Simulation summary

According to HSE06-D3(BJ)//r2SCAN+rVV10 with a ωB97M-V cluster correction, the etch step (*Si)3Si(NH2) + HCl(g) → (*Si)2SiCl(NH2) + *SiH (HCl breaking the Si-Si back bond) on Si(111), with one H on each top Si atom (1.15 nm² cell) (remark: not checked against measurements) has an adsorption energy before reaction (negative if bound) of -0.26 eV and a reaction energy (from the separated reactants to the product) of -0.05 eV.